Calculated properties

At the hybrid DFT (HSE06) level, Rb3Ce3GeS8 (R-3m) shows a magnitude of the largest Ce magnetic moment within atomic spheres of 0.99 μ_B. According to hybrid DFT (HSE06), Cs3Cu2CdBr9 (P-3m1) has a magnitude of the largest Cu magnetic moment within atomic spheres of 0.53 μ_B and a magnitude of the largest Br magnetic moment within atomic spheres of 0.10 μ_B. At the hybrid DFT (HSE06) level, monoclinic Sr2FePtO6 (C2/m, No. 12) shows a magnitude of the largest Fe magnetic moment within atomic spheres of 4.09 μ_B, a magnitude of the largest Pt magnetic moment within atomic spheres of 0.41 μ_B and a magnitude of the largest O magnetic moment within atomic spheres of 0.18 μ_B. According to hybrid DFT (HSE06), trigonal K3Cu2RhCl9 (P-3m1, No. 164) has a magnitude of the largest Cu magnetic moment within atomic spheres of 0.35 μ_B and a magnitude of the largest Cl magnetic moment within atomic spheres of 0.14 μ_B. According to hybrid DFT (HSE06), monoclinic CeCl2F (C2/c, No. 15) has a magnitude of the largest Ce magnetic moment within atomic spheres of 0.93 μ_B. According to hybrid DFT (HSE06), triclinic EuCoF6 (P-1, No. 2) has a magnitude of the largest Eu magnetic moment within atomic spheres of 5.85 μ_B, a magnitude of the largest Co magnetic moment within atomic spheres of 3.22 μ_B and a magnitude of the largest F magnetic moment within atomic spheres of 0.12 μ_B. At the hybrid DFT (HSE06) level, monoclinic Li2NiRhO4 (P2/m, No. 10) shows a magnitude of the largest Ni magnetic moment within atomic spheres of 1.65 μ_B and a magnitude of the largest Rh magnetic moment within atomic spheres of 0.55 μ_B. According to hybrid DFT (HSE06), cubic Ra2LaPtO6 (Fm-3m, No. 225) has a magnitude of the largest Pt magnetic moment within atomic spheres of 0.46 μ_B. According to hybrid DFT (HSE06), monoclinic TlCeCr2O8 (C2/m, No. 12) has a magnitude of the largest Ce magnetic moment within atomic spheres of 0.95 μ_B. At the hybrid DFT (HSE06) level, rhombohedral K4NaCe3O8 (R-3m, No. 166) shows a magnitude of the largest Ce magnetic moment within atomic spheres of 0.83 μ_B. At the hybrid DFT (HSE06) level, ZnAlF6 (R-3) shows a magnitude of the largest Zn magnetic moment within atomic spheres of 0.27 μ_B and a magnitude of the largest F magnetic moment within atomic spheres of 0.18 μ_B. At the hybrid DFT (HSE06) level, Sr2Ti2O5 (Pbam) shows a magnitude of the largest Ti magnetic moment within atomic spheres of 0.63 μ_B. According to hybrid DFT (HSE06), triclinic Li3ScTi2S6 (P-1, No. 2) has a magnitude of the largest Ti magnetic moment within atomic spheres of 0.79 μ_B. At the hybrid DFT (HSE06) level, monoclinic TlBaFe2Cl8 (C2/m, No. 12) shows a magnitude of the largest Fe magnetic moment within atomic spheres of 4.06 μ_B and a magnitude of the largest Cl magnetic moment within atomic spheres of 0.20 μ_B. According to hybrid DFT (HSE06), monoclinic AgV2Br8 (C2/m, No. 12) has a magnitude of the largest V magnetic moment within atomic spheres of 1.77 μ_B. At the hybrid DFT (HSE06) level, rhombohedral Zn3Cr3O8 (R-3m, No. 166) shows a magnitude of the largest Cr magnetic moment within atomic spheres of 2.58 μ_B. At the hybrid DFT (HSE06) level, MgPtTaO6 (P42nm) shows a magnitude of the largest Pt magnetic moment within atomic spheres of 0.37 μ_B and a magnitude of the largest O magnetic moment within atomic spheres of 0.12 μ_B. At the hybrid DFT (HSE06) level, KCdZnF6 (P312) shows a magnitude of the largest Zn magnetic moment within atomic spheres of 0.28 μ_B and a magnitude of the largest F magnetic moment within atomic spheres of 0.12 μ_B. At the hybrid DFT (HSE06) level, tetragonal BaCoF4 (I4/mcm, No. 140) shows a magnitude of the largest Co magnetic moment within atomic spheres of 2.60 μ_B. As measured, BaCoF4 (Cmc21) has an ordered moment of 3.4 μB (for Co, 4.7 K). According to hybrid DFT (HSE06), trigonal Rb3Pb2CuCl9 (P-3m1, No. 164) has a magnitude of the largest Cu magnetic moment within atomic spheres of 0.65 μ_B. At the hybrid DFT (HSE06) level, CaMnRuO6 (P312) shows a magnitude of the largest Mn magnetic moment within atomic spheres of 2.71 μ_B, a magnitude of the largest Ru magnetic moment within atomic spheres of 1.17 μ_B and a magnitude of the largest O magnetic moment within atomic spheres of 0.16 μ_B. At the hybrid DFT (HSE06) level, Sr3Cr2NbO9 (P-3m1) shows a magnitude of the largest Cr magnetic moment within atomic spheres of 2.23 μ_B. According to hybrid DFT (HSE06), monoclinic Rb2CaNp3O12 (C2/m, No. 12) has a magnitude of the largest Np magnetic moment within atomic spheres of 0.96 μ_B. At the hybrid DFT (HSE06) level, cubic K2RhCl6 (Fm-3m, No. 225) shows a magnitude of the largest Rh magnetic moment within atomic spheres of 0.73 μ_B.